According to r2SCAN + T-matrix, Ni_Al in w-aluminum nitride (q = -2, 1 unpaired spin) (remark: not checked against measurements; the defect's scattering is probably a little low; a charged defect's resonance can depend on the cell's size; leaves out scattering by the defect's spin or reorientation) has a lowest resonant phonon-scattering frequency (sharp or broad, from the scattering phase shifts) of 3.0 THz.